DFT results

CCSD(T)//ωB97X-D3(BJ) gives the gas-phase formation of SiH2(CH3)2 and AlH2(CH3) from SiH(CH3)3 and AlH3 via ligand exchange (remark: not checked against measurements) a H(products) − H(reactants) at 298 K of 0.9 kJ mol⁻¹.
r2SCAN-D4//PBE0-D3(BJ) gives the gas-phase reaction Hf(NMe2)3(NEtMe) → Hf(NHMe)(NMe2)3 + C2H4 (remark: not checked against measurements) a molar enthalpy of reaction, Δ_rH_m, at 298 K of 90.6 kJ mol⁻¹.
PBE0-D3(BJ) gives the gas-phase reaction GeEt4 + H2O → GeEt3(OH) + C2H6 (remark: not checked against measurements) a molar enthalpy of reaction, Δ_rH_m, at 298 K of -48.0 kJ mol⁻¹ and an entropy change of the reaction at 298 K and 1 bar of 26 J/(mol K).
r2SCAN-D4//PBE0-D3(BJ) predicts that the gas-phase reaction La(NHtBu)3 → La(NH2)(NHtBu)2 + Me2C=CH2 (remark: not checked against measurements) has a molar enthalpy of reaction, Δ_rH_m, at 298 K of 66.8 kJ mol⁻¹.